Crystal, Space group, Method, Remark, Enthalpy of formation [eV atom⁻¹]
C20H10Br8O4, "P-1, No. 2", HSE06+D3(BJ), doubtful: it includes the strain energy of another functional's geometry, -0.15
NbCo2NiSi5, "P3m1, No. 156", HSE06, doubtful: it includes the strain energy of another functional's geometry, -0.38
Zr5Al2C3, "R-3m, No. 166", r2SCAN, -, -0.85
ordered Ba2Au2As0.5P0.5Bi, "P-6m2, No. 187", rMS-RPBEl, doubtful: it includes the strain energy of another functional's geometry, -0.86
1T-TaTe2, "P-3m1, No. 164", SevenNet-0 (machine-learned potential), doubtful: it includes the strain energy of another functional's geometry, -0.38
PdPtGe, "P63mc, No. 186", MACE-MPA-0 (machine-learned potential), -, -0.47
Ir2AgPt3Ni2Al8, "Amm2, No. 38", r2SCAN+rVV10, doubtful: it includes the strain energy of another functional's geometry, -0.78
ordered Cs2SrCl2I0.5Br1.5, "Amm2, No. 38", r2SCAN, -, -2.40